[G0W0 from r2SCAN] A15 V3Co: inelastic lifetime τ of 2 eV electrons in the G0W0 approximation = 4.8 fs, hot-electron inelastic mean free path at 2 eV calculated with G0W0 = 1.07 nm, hot-electron inelastic mean free path at 5 eV calculated with G0W0 = 0.6 nm, G0W0 quasiparticle lifetime of holes 2 eV below the Fermi level = 5.6 fs, hole λ_inel (2 eV, G₀W₀) = 0.8 nm
[G0W0 from r2SCAN] Hf4TaN4 [I4/m]: inelastic lifetime τ of 2 eV electrons in the G0W0 approximation = 9.0 fs, hot-electron inelastic mean free path at 2 eV calculated with G0W0 = 4.8 nm, hot-electron inelastic mean free path at 5 eV calculated with G0W0 = 0.8 nm, G0W0 quasiparticle lifetime of holes 2 eV below the Fermi level = 4.8 fs, hole λ_inel (2 eV, G₀W₀) = 2.6 nm
[G0W0 from r2SCAN] Sc5Ru [C2/m]: inelastic lifetime τ of 2 eV electrons in the G0W0 approximation = 3.7 fs, hot-electron inelastic mean free path at 2 eV calculated with G0W0 = 0.5 nm, hot-electron inelastic mean free path at 5 eV calculated with G0W0 = 0.213 nm, G0W0 quasiparticle lifetime of holes 2 eV below the Fermi level = 4.5 fs, hole λ_inel (2 eV, G₀W₀) = 0.7 nm
[G0W0 from r2SCAN] AsTeSe3 [P21/m]: inelastic lifetime τ of 2 eV electrons in the G0W0 approximation = 8.4 fs, hot-electron inelastic mean free path at 2 eV calculated with G0W0 = 2.5 nm, hot-electron inelastic mean free path at 5 eV calculated with G0W0 = 1.3 nm, G0W0 quasiparticle lifetime of holes 2 eV below the Fermi level = 4.4 fs, hole λ_inel (2 eV, G₀W₀) = 1.4 nm
[G0W0 from r2SCAN] LiZrSe2 [P-3m1]: inelastic lifetime τ of 2 eV electrons in the G0W0 approximation = 1.8 fs, hot-electron inelastic mean free path at 2 eV calculated with G0W0 = 0.8 nm, hot-electron inelastic mean free path at 5 eV calculated with G0W0 = 1.2 nm, G0W0 quasiparticle lifetime of holes 2 eV below the Fermi level = 13.9 fs, hole λ_inel (2 eV, G₀W₀) = 6.8 nm
[G0W0 from r2SCAN] Li2Pt3Ge [R-3m]: inelastic lifetime τ of 2 eV electrons in the G0W0 approximation = 7.9 fs, hot-electron inelastic mean free path at 2 eV calculated with G0W0 = 6.5 nm, hot-electron inelastic mean free path at 5 eV calculated with G0W0 = 2.1 nm, G0W0 quasiparticle lifetime of holes 2 eV below the Fermi level = 7.1 fs, hole λ_inel (2 eV, G₀W₀) = 2.3 nm
[G0W0 from r2SCAN] beta-ZrPt: inelastic lifetime τ of 2 eV electrons in the G0W0 approximation = 2.7 fs, hot-electron inelastic mean free path at 2 eV calculated with G0W0 = 1.89 nm, hot-electron inelastic mean free path at 5 eV calculated with G0W0 = 0.6 nm, G0W0 quasiparticle lifetime of holes 2 eV below the Fermi level = 3.6 fs, hole λ_inel (2 eV, G₀W₀) = 2.7 nm
[G0W0 from r2SCAN] NaMgAu [Pnma], start: r²SCAN: inelastic lifetime τ of 2 eV electrons in the G0W0 approximation = 4.2 fs, hot-electron inelastic mean free path at 2 eV calculated with G0W0 = 2.8 nm, G0W0 quasiparticle lifetime of holes 2 eV below the Fermi level = 4.0 fs, hole λ_inel (2 eV, G₀W₀) = 2.0 nm, hot-electron inelastic mean free path at 5 eV calculated with G0W0 = 0.91 nm
[G0W0 from r2SCAN] ZrSi2 [Fddd]: inelastic lifetime τ of 2 eV electrons in the G0W0 approximation = 13.4 fs, hot-electron inelastic mean free path at 2 eV calculated with G0W0 = 8.3 nm, hot-electron inelastic mean free path at 5 eV calculated with G0W0 = 1.4 nm, G0W0 quasiparticle lifetime of holes 2 eV below the Fermi level = 8.3 fs, hole λ_inel (2 eV, G₀W₀) = 3.36 nm
[G0W0 from r2SCAN] K3Sr [Pm-3m]: inelastic lifetime τ of 2 eV electrons in the G0W0 approximation = 2.3 fs, hot-electron inelastic mean free path at 2 eV calculated with G0W0 = 0.5 nm, hot-electron inelastic mean free path at 5 eV calculated with G0W0 = 0.2 nm, G0W0 quasiparticle lifetime of holes 2 eV below the Fermi level = 1.3 fs, hole λ_inel (2 eV, G₀W₀) = 0.6 nm
[G0W0 from r2SCAN] MoBe3 [R-3m]: inelastic lifetime τ of 2 eV electrons in the G0W0 approximation = 8.9 fs, hot-electron inelastic mean free path at 2 eV calculated with G0W0 = 3.4 nm, hot-electron inelastic mean free path at 5 eV calculated with G0W0 = 0.9 nm, G0W0 quasiparticle lifetime of holes 2 eV below the Fermi level = 11.6 fs, hole λ_inel (2 eV, G₀W₀) = 3.5 nm
[G0W0 from r2SCAN] Mg4In2N [I4_1/amd]: inelastic lifetime τ of 2 eV electrons in the G0W0 approximation = 11.6 fs, hot-electron inelastic mean free path at 2 eV calculated with G0W0 = 6.5 nm, hot-electron inelastic mean free path at 5 eV calculated with G0W0 = 1.6 nm, G0W0 quasiparticle lifetime of holes 2 eV below the Fermi level = 7.3 fs, hole λ_inel (2 eV, G₀W₀) = 3.9 nm
[G0W0 from r2SCAN] Ni3Ti-type TiPd3: inelastic lifetime τ of 2 eV electrons in the G0W0 approximation = 2.86 fs, hot-electron inelastic mean free path at 2 eV calculated with G0W0 = 1.2 nm, hot-electron inelastic mean free path at 5 eV calculated with G0W0 = 1.1 nm, G0W0 quasiparticle lifetime of holes 2 eV below the Fermi level = 11.8 fs, hole λ_inel (2 eV, G₀W₀) = 2.6 nm
[G0W0 from r2SCAN] NbAu [Cmme]: inelastic lifetime τ of 2 eV electrons in the G0W0 approximation = 8.0 fs, hot-electron inelastic mean free path at 2 eV calculated with G0W0 = 3.7 nm, hot-electron inelastic mean free path at 5 eV calculated with G0W0 = 1.1 nm, G0W0 quasiparticle lifetime of holes 2 eV below the Fermi level = 6.8 fs, hole λ_inel (2 eV, G₀W₀) = 2.4 nm
[G0W0 from r2SCAN] V2InC [P6_3/mmc]: inelastic lifetime τ of 2 eV electrons in the G0W0 approximation = 2.69 fs, hot-electron inelastic mean free path at 2 eV calculated with G0W0 = 0.5 nm, hot-electron inelastic mean free path at 5 eV calculated with G0W0 = 0.5 nm, G0W0 quasiparticle lifetime of holes 2 eV below the Fermi level = 5.8 fs, hole λ_inel (2 eV, G₀W₀) = 1.4 nm
[G0W0 from r2SCAN] SrPtZn3Ge [P-6m2]: inelastic lifetime τ of 2 eV electrons in the G0W0 approximation = 6.67 fs, hot-electron inelastic mean free path at 2 eV calculated with G0W0 = 4.1 nm, hot-electron inelastic mean free path at 5 eV calculated with G0W0 = 1.5 nm, G0W0 quasiparticle lifetime of holes 2 eV below the Fermi level = 7.0 fs, hole λ_inel (2 eV, G₀W₀) = 3.5 nm
[G0W0 from r2SCAN] V2NiGa [Immm]: inelastic lifetime τ of 2 eV electrons in the G0W0 approximation = 5.7 fs, hot-electron inelastic mean free path at 2 eV calculated with G0W0 = 1.46 nm, hot-electron inelastic mean free path at 5 eV calculated with G0W0 = 0.7 nm, G0W0 quasiparticle lifetime of holes 2 eV below the Fermi level = 4.0 fs, hole λ_inel (2 eV, G₀W₀) = 0.6 nm
[G0W0 from r2SCAN] Nb2Ga3 [P4/m], start: r²SCAN: inelastic lifetime τ of 2 eV electrons in the G0W0 approximation = 5.3 fs, hot-electron inelastic mean free path at 2 eV calculated with G0W0 = 1.96 nm, G0W0 quasiparticle lifetime of holes 2 eV below the Fermi level = 8.1 fs, hole λ_inel (2 eV, G₀W₀) = 1.8 nm, hot-electron inelastic mean free path at 5 eV calculated with G0W0 = 0.8 nm
[G0W0 from r2SCAN] AlTi4N3 MAX phase: inelastic lifetime τ of 2 eV electrons in the G0W0 approximation = 4.3 fs, hot-electron inelastic mean free path at 2 eV calculated with G0W0 = 0.9 nm, hot-electron inelastic mean free path at 5 eV calculated with G0W0 = 0.3 nm, G0W0 quasiparticle lifetime of holes 2 eV below the Fermi level = 6.7 fs, hole λ_inel (2 eV, G₀W₀) = 2.8 nm
[G0W0 from r2SCAN] AuGeTe [P2_13], start: r²SCAN: inelastic lifetime τ of 2 eV electrons in the G0W0 approximation = 8.1 fs, hot-electron inelastic mean free path at 2 eV calculated with G0W0 = 3.1 nm, G0W0 quasiparticle lifetime of holes 2 eV below the Fermi level = 6.6 fs, hole λ_inel (2 eV, G₀W₀) = 3.1 nm, hot-electron inelastic mean free path at 5 eV calculated with G0W0 = 1.23 nm
[G0W0 from r2SCAN] LaMgSi2 [I4_1/amd]: inelastic lifetime τ of 2 eV electrons in the G0W0 approximation = 16.8 fs, hot-electron inelastic mean free path at 2 eV calculated with G0W0 = 2.5 nm, hot-electron inelastic mean free path at 5 eV calculated with G0W0 = 0.6 nm, G0W0 quasiparticle lifetime of holes 2 eV below the Fermi level = 10.4 fs, hole λ_inel (2 eV, G₀W₀) = 3.16 nm
[G0W0 from r2SCAN] Mg3Au2 [I4/mmm]: inelastic lifetime τ of 2 eV electrons in the G0W0 approximation = 9.7 fs, hot-electron inelastic mean free path at 2 eV calculated with G0W0 = 11.8 nm, hot-electron inelastic mean free path at 5 eV calculated with G0W0 = 2.9 nm, G0W0 quasiparticle lifetime of holes 2 eV below the Fermi level = 8.1 fs, hole λ_inel (2 eV, G₀W₀) = 8.9 nm
[G0W0 from r2SCAN] SrPdPb [Pnma], start: r²SCAN: inelastic lifetime τ of 2 eV electrons in the G0W0 approximation = 8.4 fs, hot-electron inelastic mean free path at 2 eV calculated with G0W0 = 2.7 nm, G0W0 quasiparticle lifetime of holes 2 eV below the Fermi level = 6.7 fs, hole λ_inel (2 eV, G₀W₀) = 1.5 nm, hot-electron inelastic mean free path at 5 eV calculated with G0W0 = 0.6 nm
[G0W0 from r2SCAN] KOsSi [P4/nmm]: inelastic lifetime τ of 2 eV electrons in the G0W0 approximation = 4.1 fs, hot-electron inelastic mean free path at 2 eV calculated with G0W0 = 1.7 nm, hot-electron inelastic mean free path at 5 eV calculated with G0W0 = 0.6 nm, G0W0 quasiparticle lifetime of holes 2 eV below the Fermi level = 2.5 fs, hole λ_inel (2 eV, G₀W₀) = 0.86 nm